Q: What does r²SCAN give for the V_Se^{0} defect in Ca4Al2As2Se3 (space group R-3m, No. 166)?
A: The change of the net moment by a vacancy is 0.00 μB.

Q: What does r²SCAN give for the V_N^{0} defect in Ba2Mg2Zn2B3As4N3 (space group P-1, No. 2) (remark: unsure)?
A: The change of the net moment by a vacancy is 0.00 μB.

Q: What does r²SCAN give for the V_O^{0} defect in KBTeO5 (space group Pna21, No. 33)?
A: The change of the net moment by a vacancy is 0.00 μB.

Task: estimate the r2SCAN+rVV10 result for the V_S^{0} defect in BaSc2ZrS6 (space group C2/m, No. 12).
Answer: change of the net moment by a vacancy 1.2 μB

Q: What does r²SCAN give for a neutral O vacancy in TiGe2O6 (space group Pmn21) (remark: unsure)?
A: The change of the net moment by a vacancy is 0.00 μB.

Q: What does r2SCAN+rVV10 give for the V_Te^{0} defect in Sr4Sb2Te (space group I-42d, No. 122)?
A: The change of the net moment by a vacancy is 0.00 μB.

Q: What does r²SCAN give for a neutral Mg vacancy in Mg2Pt6B (space group Fm-3m)?
A: The change of the net moment by a vacancy is 0.00 μB.

Task: estimate the r²SCAN result for the V_Fe^{0} defect in Fe2Pt4Si (space group P4/mmm, No. 123).
Answer: change of the net moment by a vacancy -3.17 μB